At the r²SCAN level, Hf2MgSc8 [C2/m] shows a density of states at the Fermi energy of 1.03 per eV per atom.

At the r²SCAN level, Ir3Nb2Zr3 [P6_3/mcm] shows a density of states at the Fermi energy of 0.85 per eV per atom.